Q: What does r2SCAN+rVV10 give for Br6Cs2KY (P21/c)?
A: The formation energy is -2.12 eV/atom.

Q: What does HSE06 give for As2Gd3NaS2 (R-3m)?
A: The band gap by HSE06 is 0.47 eV.

Task: estimate the PBEsol+DMFT at 600 K, paramagnetic result for CoO6RuSc2 (R3) (double counting: following, kelvin: 600).
Answer: gap of the paramagnet by DMFT 0.8 eV, paramagnet's largest lasting local moment along one axis by DMFT 2.9 μB and largest instantaneous local moment along one axis by DMFT 2.88 μB

Task: estimate the r2SCAN result for Ba2CsGaTe4 (I-42m).
Answer: density 5.19 g/cm³ and cohesive energy 3.48 eV/atom

Task: estimate the PBE result for LiLuO2 (I41/amd).
Answer: net magnetic moment 0.00 μB/atom

Q: What does r2SCAN give for CHf2LuN (P3m1)?
A: The net magnetic moment is 0.08 μB/atom.

Q: What does r2SCAN give for BeCO3 (Fddd)?
A: The density is 1.80 g/cm³, the energy above competing phases is 76 meV/atom and the cohesive energy is 5.97 eV/atom.

Task: estimate the r2SCAN+rVV10 result for NaLiEu2F6 (R-3).
Answer: volume 12.6 Å³/atom